Computed values

## chalcopyrite AgInS₂ in I4̄2d, #122, point defect Zr_In, 12.5% Zr
r2SCAN results
unit-cell edge length a: 5.875 Å
c lattice constant: 11.46 Å
mean distance between the dopant and its 4 nearest neighbours: 2.462 Å
volume change per atom: 0.417 %